Computed values

| compound | space group | system | functional | surface energy [J m⁻²] |
|---|---|---|---|---|
| ScYO₃ | C2/m, No. 12 | (100)-oriented surface, 11.6 Å slab | GGA-PBEsol | 0.85 |